When FeV6Sb3O24 (R3, #146) is calculated with HSE06 hybrid DFT, the sizes of the largest moments within atomic spheres (Fe) is 4.06 μB. When Cs2PuI2Cl4 (C2/m, #12) is calculated with r²SCAN+rVV10, the distance to the next valence band of its spin is 0.16 eV.